(ethylcyclopentadienyl)(pyrrolyl)ruthenium adsorbed on model SiOCH: methylated a-SiO2, 2.8 Si-CH3 nm⁻², 1.4 OH nm⁻² (cell footprint 1.45 nm²) was studied in r²SCAN+rVV10 (remark: one patch of a glass that a learned potential made; the slab may have a lower form), where its change in the cell's dipole moment on adsorption (positive if its positive end points outward) equals 0.27 e Å, its zero-point correction to the adsorption energy equals 0.04 eV and its harmonic entropy of adsorption (250 °C, 1 bar) equals -200 J/(mol K).

V_O defect in the interface region of a-Al2O3 on a-InGaZn4O7 (1.3 Å into the amorphous Al2O3 from interface 2, total charge +1, reaction: H in the O vacancy → the vacancy + H on a nearby anion) was studied in HISS (remark: one path at one site in one model; the products have a lower arrangement; not checked against measurements), where its reverse barrier equals 0.35 eV and its reaction energy (final less initial state) equals 1.70 eV.

Within r²SCAN+rVV10, β-phase Si3N4(0001) with 6.0 nm⁻² NH2 and 6.0 nm⁻² NH, with 2.0 nm⁻² NH2 exchanged for Cl (simulation cell with a 1.50 nm² cross-section parallel to the surface) is found to have a shift of the vacuum level from the unmodified surface (against the potential deep in the slab) of 0.83 eV.

Within PBE0-D3(BJ), the gas-phase reaction LaCl2(NHMe) → LaCl2 + NHMe is found to have a La-N distance to the leaving ligand in the reactant of 2.198 Å, a total Wiberg-Mayer bond order to the leaving ligand of 1.15, a relaxed force constant of the bond that breaks of 225 N/m, a Bader charge on the leaving ligand in the reactant of -0.59 e and an electronic dissociation energy to unrelaxed fragments of 393 kJ/mol.

An Al atom (bonded to 3 O at 1.73 to 1.87 Å and 1 Al at 2.58 Å; 1.2 Å from the defect's centre; 3.8 Å into the amorphous Al2O3 from the interface) at an O vacancy (charge 0; 4.4 Å into the amorphous Al2O3 from the interface) in a stack of amorphous Al2O3/amorphous SiO2 heterostructure was studied in HSE06 ΔSCF (remark: atoms' shifts narrowly missed their lab check; one small model of the interface; includes a wider rearrangement of the stack; atoms move off their sites; the frozen core made Al's shifts 12% off in test molecules), where its core-level Al 2p binding-energy shift (relative to the same atom without the defect) equals -0.34 eV.

Within rev-vdW-DF2, the reaction CH2NH* → CHNH* + H* on Ir(111) (remark: this method missed its lab check; the saddle has no imaginary mode on a rigid slab) is found to have an activation barrier from the adsorbed reactant of 0.71 eV and an energy of the transition state relative to the gas-phase reactant of -1.20 eV.

Within transition-state theory on HSE06-D3(BJ)//r²SCAN+rVV10, the reaction O-H* + MoO2Cl2 → O-MoO2Cl* + HCl at a full inhibitor layer of acetic acid (bound by AcOH + OH* → C2H3O2* + H2O; 3.9 per nm²), less one molecule per cell, on a-Ta2O5 with an OH site density of 4.7 sites/nm² (10 Pa gas pressure, 1.27 nm² cell) (remark: not checked against measurements; from a constrained structure, not a true saddle; one patch of a glass that a learned potential made; the slab has a lower form; with estimated vibrations) is found to have a Arrhenius activation energy of the reaction from the adsorbed state (400 °C) of 1.46 eV, a log10 of the rate constant of the reaction from the adsorbed state in s⁻¹ (400 °C) of 2.3 and a log10 of the reaction probability per collision (400 °C) of -2.3.

the unimolecular gas-phase decomposition of the rearranged ZrCl3(OCH2CF3) monocation to ZrCl2(OCH2CF3) + Cl⁺ was studied in ωB97M-V//ωB97X-D3(BJ) (remark: not checked against measurements), where its dissociation energy at 0 K equals 7.35 eV.

Within HSE06 on r²SCAN geometries, an O atom (bonded to 2 In and 2 Zn at 1.92 to 2.20 Å) in amorphous InZnO_x (In/Zn = 1/2) (defect-free quenched configuration #2) (remark: such values missed their lab check; a learned potential made the glass) is found to have a quadrupole coupling C_Q of ¹⁷O of -4.08 MHz.

Within ωB97M-V//ωB97X-D3(BJ), the gas-phase reaction e + Al(SiCl3)Cl2 → SiCl3⁺ + AlCl2 + 2e (remark: not checked against measurements) is found to have a thermochemical threshold energy at 0 K of 10.81 eV.

A complex of N in an interstitial position and substitutional S (N_i–S_Si) in elemental silicon (charge +1, Cs symmetry, local vibrational mode: the 2nd highest of 3) was studied in HSE06 at r²SCAN's lattice, where its harmonic wavenumber (64-site cell, one k-point) equals 719 cm-1.

Within r2SCAN, Pb-doped antipolar orthorhombic Pbca Hf0.5Zr0.5O2 with 3.12% Pb on the cation sites and 1.56% charge-compensating O vacancies on the O sites (cell and ions relaxed to zero stress, single Zr16Hf15PbO63 SQS cell) (remark: not checked against measurements) is found to have a shortest edge of the pseudocubic cell of 5.023 Å, a middle edge of the pseudocubic cell of 5.103 Å and a longest edge of the pseudocubic cell of 5.266 Å.

the gas-phase dissociation ZrMeCl2⁺ → ZrMeCl + Cl⁺ was studied in ωB97M-V//ωB97X-D3(BJ) (remark: not checked against measurements; a ground state's spin is unsure), where its dissociation energy at 0 K equals 11.08 eV.

N on O's site next to a vacancy of O in beta-Ga2O3 [C2/m] (charge 0, spin 1/2, on the O site with 3 Ga at a mean 1.91 Å and the O site with 4 Ga at a mean 2.01 Å, about Cs symmetry, nucleus: O with 4 Ga at 1.88 to 2.07 Å, 1.88 Å from the atom with the most spin) was studied in PBEsol on HSE06 geometries (remark: this charge is never the stable one), where its isotropic ¹⁷O hyperfine coupling a equals -39.4 MHz, its axial ¹⁷O hyperfine coupling b (A∥ = a + 2b) equals -6.31 MHz, its quadrupole coupling eQVzz/h of ¹⁷O equals -2.65 MHz and its net spin on the atom (in its Voronoi cell) equals 0.042 electrons.

the reaction cyclo[C(CHCH)CHCHCHCH]* → cyclo[C(CHC)CHCHCHCH]* + H* on Rh(111) was studied in r²SCAN+rVV10//rev-vdW-DF2 (remark: the same calculation in rev-vdW-DF2 missed its lab check; the slab's lower magnetic state isn't used), where its activation barrier from the adsorbed reactant equals 0.56 eV.

the gas-phase EI fragmentation Rh(NH3) + e⁻ → [NH3]⁺ + Rh + 2e⁻ was studied in r²SCAN-D4//ωB97X-D3(BJ) (remark: not checked against measurements; a ground state's spin is unsure; an atom's spin-orbit lowering may be too small), where its thermochemical threshold energy at 0 K equals 10.72 eV.